Li2O2 (space group C2/m), (001) surface, ending in Li over O; r2SCAN; surface energy per unit area: 0.35 J m-2
orthorhombic OsSm₃ (space group No. 62), (001) surface plane, terminated by Os over Sm; r2SCAN; surface energy per unit area: 1.20 J m-2
rock salt ZrC, (100) surface plane, terminated by ZrC over ZrC; r2SCAN; surface energy per unit area: 1.71 J m-2; vs expt.: ZrC (Fm-3m): mean surface energy 0.9 J/m²
tetragonal Ag₄TeS₅ (space group No. 87), (001) surface plane, terminated by Ag₄TeS₅ over Ag₄TeS₅; r2SCAN; surface energy per unit area: 0.34 J m-2
Ag3AuS2 (space group R32), (02-21) surface, ending in S over Ag; r2SCAN; surface energy per unit area: 0.26 J m-2
monoclinic PrAl₃B₄O₁₂ (space group No. 15), (102̄) surface plane, terminated by O (out of 3 O) over half a layer of B₄O₆, 2 O (out of 3 O) and PrAl₃; r2SCAN; surface energy per unit area: 1.54 J m-2
LaPd2Ga2 (space group P4/nmm), (112) surface, ending in PdGa over La2Pd2Ga2; r2SCAN; surface energy per unit area: 1.08 J m-2
orthorhombic ZrPbF₆ (space group No. 67), (111) surface plane, terminated by half a layer of F over F, half a layer of F and Pb; r2SCAN; surface energy per unit area: 0.40 J m-2
Sb2Se3 (space group R-3c), (0001) surface, ending in Sb over 3 Se; r2SCAN+rVV10; surface energy per unit area: 0.31 J m-2
crednerite MnCuO₂, (100) surface plane, terminated by O over CuMn; r2SCAN+U; surface energy per unit area: 0.43 J m-2
trigonal WScBiO₆ (space group No. 163), (0001) surface plane, terminated by half a layer of Bi over 3 O; r2SCAN; surface energy per unit area: 0.40 J m-2
monoclinic Ga₂Ca₃P₄ (space group No. 15), (100) surface plane, terminated by Ga over P; r2SCAN; surface energy per unit area: 0.69 J m-2
monoclinic Ni₅O₆ (space group No. 12), (131) surface plane, terminated by O over Ni₅O₄; r2SCAN; surface energy per unit area: 1.07 J m-2
Rb2SbBr6 (space group Fm-3m), (331) surface, ending in 2 Br (out of RbBr3) over RbBr (out of RbBr3) and Sb; r2SCAN+rVV10; surface energy per unit area: 0.18 J m-2
monoclinic ZnNi₃B₂ (space group No. 12), (100) surface plane, terminated by Ni over B; r2SCAN; surface energy per unit area: 2.30 J m-2
orthorhombic AuKO₂ (space group No. 47), (010) surface plane, terminated by half a layer of K over AuO₂; r2SCAN; surface energy per unit area: 0.29 J m-2
monoclinic W₂NdKO₈ (space group No. 12), (111̄) surface plane, terminated by O over O, O and WO₂; r2SCAN; surface energy per unit area: 0.70 J m-2
full-Heusler GaVRu₂, (110) surface plane, terminated by GaVRu2 over GaVRu2; r2SCAN; surface energy per unit area: 2.64 J m-2
zinc-blende GaAs (space group F-43m), (100) surface, ending in half a plane of Ga over As; r2SCAN; surface energy per unit area: 0.97 J m-2; vs expt.: GaAs (F-43m): surface energy 0.76 J/m² (single crystal, (110) face, double cantilever beam)
GdPtSb (space group F-43m), (100) surface, ending in half a plane of Pt over GdSb; r2SCAN; surface energy per unit area: 1.12 J m-2
FeHfSbO6 (space group P42nm), (100) surface, ending in 3 O over FeHfSb; r2SCAN+U; surface energy per unit area: 1.37 J m-2
kesterite-type ZnAg₂GeS₄, (110) surface plane, terminated by half a layer of AgZn over S; r2SCAN; surface energy per unit area: 0.56 J m-2
trigonal Ge₃SiO₈ (space group No. 154), (202̄1) surface plane, terminated by O over 3 O; r2SCAN; surface energy per unit area: 1.22 J m-2
In4Te3 (space group Pnnm), (120) surface, ending in half a plane of Te over In; r2SCAN+rVV10; surface energy per unit area: 0.44 J m-2
Li2CuW2O8 (space group P-1), (12-2) surface, ending in O (out of LiO4) over LiO4, CuW2, LiO3 (out of LiO4) and LiO4; r2SCAN; surface energy per unit area: 0.92 J m-2
tetragonal WZr₂Si₂ (space group No. 127), (100) surface plane, terminated by half a layer of W over Si; r2SCAN; surface energy per unit area: 2.51 J m-2
orthorhombic ZnSiN2 (space group Pna21), (010) surface, ending in N over ZnSi; r2SCAN; surface energy per unit area: 2.31 J m-2
rhombohedral Al₇Ag₂LaCa₂ (space group No. 166), (011̄2) surface plane, terminated by AgAl₂ over Ca; r2SCAN; surface energy per unit area: 1.04 J m-2
monoclinic MgH₆S₄O₁₆ (space group No. 14), (010) surface plane, terminated by 2 H (out of H₂O) over O (out of H₂O) and O; r2SCAN+rVV10; surface energy per unit area: 0.29 J m-2
monoclinic In₉Ba₁₉N₉ (space group No. 12), (111̄) surface plane, terminated by Ba over BaIn, Ba and In; r2SCAN+rVV10; surface energy per unit area: 0.53 J m-2
low-cristobalite GaPO₄, (001) surface plane, terminated by half a layer of Ga over O; r2SCAN; surface energy per unit area: 1.34 J m-2
tetragonal SrBa₄F₁₀ (space group No. 87), (120) surface plane, terminated by SrBa4F10 over SrBa4F10; r2SCAN; surface energy per unit area: 0.52 J m-2